Computed values

compound; space group; functional; DOS within ~0.2 eV of EF [states/eV per atom]; mean Fermi velocity ⟨vF⟩ [10⁵ m/s]; G_VRH [GPa]; E_VRH [GPa]; orientationally averaged unscreened plasma frequency [eV]; direction-averaged ρλ [10⁻¹⁶ Ω m²]
Mo2VTa; Cmmm; PBEsol; 0.753; 5.400; 90.09; 240.4; 7.148; 6.837